{"compound": "Pd4H3", "space_group": "R-3m", "method": "r²SCAN", "magnetic moment [μB/atom]": 0.0}